First-principles data

| compound | symmetry | theory | result |
|---|---|---|---|
| AlFe2Ti | P4/mmm | PBEsol+SOC | N(E) within ~0.2 eV of E_F 0.962 states/eV per atom; maximum site-projected spin moment 0.443 μ_B; largest orbital moment magnitude on any atom 0.024 μ_B |
| S6SnWZr | P3m1 | optPBE-vdW | N(E) within ~0.2 eV of E_F 0.227 states/eV per atom |